First-principles data

The complex formed by Li on the Ga site and Zr on the Ga site in beta-gallium oxide (C2/m) (charge 0, spin 1/2, on the Ga site with 4 O at a mean 1.84 Å and the Ga site with 6 O at a mean 2.00 Å, about C1 symmetry, nucleus: Ga with 4 O at 1.83 to 1.86 Å, 3.28 Å from the atom with the most spin) was studied in HSE06 (remark: the sign means little, as η is near 1), where its ⁶⁹Ga quadrupolar coupling constant CQ equals 16.2 MHz and its EFG asymmetry parameter η equals 0.90.

Within HSE06, the complex formed by Mn on the Ga site and S on the N site in hexagonal gallium nitride (charge +1, spin 2, about Cs symmetry, nucleus: Ga with 4 N at 1.94 to 1.96 Å, 3.29 Å from the atom with the most spin, mean of 2 alike) (remark: the sign means little, as η is near 1) is found to have a ⁶⁹Ga quadrupolar coupling constant CQ of 4.30 MHz and an EFG asymmetry parameter η of 0.93.